Simulation summary

Q: What does DFT (r2SCAN) give for cubic AlFeCo$_{2}$ [Fm-3m]?
A: The shortest Co–Al bond length is 2.45 Å and the shortest Co–Fe bond length is 2.45 Å.